## PtPd, (101) film, about 14 Å thick ({111} on the underlying cubic axes)
DFT-PBE results
mean density of states in a window of roughly ±0.2 eV centred on EF: 1.881 states/eV per atom

## CdZnTe2 in Cm, #8
DFT-PBEsol results
bulk elastic modulus: 45 GPa